First-principles data

Within DFT (PBEsol), Co2 Hf1 Si2 [I4/mmm, #139] (under biaxial strain of -2% in the (110) plane) is found to have a mean atomic volume of 12.6 Å³/atom.